Simulation summary

Compound & System & Functional & Remark & ¹⁷O quadrupolar coupling constant C_Q [MHz] \\
\hline
amorphous InGaZnO4 & O atom (bonded to 1 Ga and 2 Zn; 2.72 Å from the defect) at an O vacancy (charge 0; the missing O was bonded to 1 In, 1 Ga and 2 Zn; nearest metals Ga at 1.7 Å, Zn at 1.8 Å, Zn at 2.3 Å, In at 2.4 Å and Zn at 3.2 Å) & HSE06 on r2SCAN geometries & such values missed their lab check; a learned potential made the glass & -4.85 \\